Calculated properties

reaction Mo((CH3)3CN)2Cl2* + BH2* → Mo((CH3)3CN)2Cl* + BH2Cl* on Mo(110) / rev-vdW-DF2 / Mo–Cl distance in the transition state, breaking bond: 3.20 angstrom / Cl···B distance in the TS geometry (bond making): 2.17 angstrom / ν_imag of the transition state (magnitude, slab frozen): 203 cm^-1 / net Bader charge of the adsorbate at the transition state: -2.39 e / zero-point vibrational energy correction to the forward reaction barrier: -0.01 eV